fluorite-type SiO2
functional: DFT-PBEsol
ΔE relative to P212121: 1121 meV atom⁻¹